## Ba3Mg3AsN2H3 in #146
MACE-MPA-0 (machine-learned potential) results
softest optical mode frequency at q = 0 (negative if unstable): 46.16 cm^-1

## Ba2Ca2Au4As3P in #8, at 3 GPa
DFT-r2SCAN results
softest optical mode frequency at q = 0 (negative if unstable): 53.31 cm^-1

## Ca2AlBiO6 in #87
r²SCAN+D3(BJ) results
conduction-band effective mass: 0.42 m₀

## Pd2InAl in #123
DFT-PBEsol results
bulk elastic modulus: 148 GPa